First-principles data

DFT-r2SCAN predicts that SrCu₂CoOSe₂ [C2] has a formation energy of -1.0 eV/atom.

DFT-r2SCAN gives Mn2(BO3)(CO3) [P-1] a formation energy of -2.0 eV/atom.

DFT-r2SCAN gives CaBe₂(BO₃)₂ [P-1] a formation energy of -2.9 eV/atom.

DFT-r2SCAN predicts that RbMg₄Sb₃ [P4/mmm] has a formation energy of -0.6 eV/atom.

DFT-r2SCAN gives LiSrInN₂ [P3m1] a formation energy of -0.5 eV/atom.

DFT-r2SCAN predicts that LiMoF₄ [C2/m] has a formation energy of -2.8 eV/atom.

r²SCAN+rVV10 predicts that PbAlF₅ [C2/m] has a formation energy of -3.3 eV/atom.

DFT-r2SCAN gives NaMnB₂O₅ [C2/c] a formation energy of -2.4 eV/atom.

DFT-r2SCAN gives NaScPb [F-43m] a formation energy of -0.2 eV/atom.

DFT-r2SCAN predicts that Rb2TlSbI6 [R3] has a formation energy of -1.0 eV/atom.

DFT-r2SCAN gives AgCuCl₂ [R-3m] a formation energy of -0.5 eV/atom.

r²SCAN+U gives Li2MoO3 [C2/m] a formation energy of -2.2 eV/atom.

DFT-PBE gives Sr₅H₄Br₆ [C2/m] (spin polarization neglected) a formation energy of -1.5 eV/atom.

r²SCAN+rVV10 predicts that Rb₃MoBr₆ [P6₃22] has a formation energy of -1.5 eV/atom.

r²SCAN+rVV10 gives Cr₃COF₃ [Imm2] a formation energy of -1.9 eV/atom.

DFT-r2SCAN predicts that Li3Mn7Cu3P7 [Cm] has a formation energy of -0.5 eV/atom.